{"formula": "Tl2HSeBr", "sg": "P2_1/m", "case": "under biaxial strain of -1.2% in the (001) plane", "xc": "r2SCAN+rVV10", "volume [A^3/atom]": 26.6}
{"formula": "Ta2NbW3", "sg": "Cmmm", "xc": "MACE-MPA-0 (machine-learned potential)", "volume [A^3/atom]": 17.0}
{"formula": "Hg3SSe2", "sg": "P3m1", "case": "pressurized to 8 GPa", "xc": "HISS", "volume [A^3/atom]": 24.9}
{"formula": "Al3BP3As", "sg": "Pmm2", "case": "under biaxial strain of +1.5% in the (001) plane", "xc": "mBEEF", "volume [A^3/atom]": 18.8}